First-principles data

FeMn2Pd2Ni3 (#10) was studied in DFT (r2SCAN) (remark: not the ground state), where its mean distance from Mn to its 12 nearest neighbours equals 2.647 Å.
Within DFT-PBEsol, Pd6MnCoPt2Ni14 (Fmm2) is found to have a mean distance from Mn to its 12 nearest neighbours of 2.594 Å.
Mn2Pt2Ni7 (#12) was studied in DFT (r2SCAN), where its mean distance from Mn to its 12 nearest neighbours equals 2.574 Å.